When a Ga atom (bonded to 4 O; to 5 O without the defect; 2.18 Å from the defect) at an O vacancy with one H 2.5 Å away (charge +1; as H on metal; the missing O was bonded to 3 Ga; the metals nearest to the vacant site are Ga at 1.8 Å, Ga at 2.2 Å, Ga at 2.3 Å, Zn at 2.8 Å and Ga at 3.1 Å) in In-Ga-Zn oxide (amorphous, 1:4:1 metal atomic ratio) is calculated with HSE06 on r2SCAN geometries (remark: such values missed their lab check; a learned potential made the glass), the ⁷¹Ga C_Q is 18.6 MHz.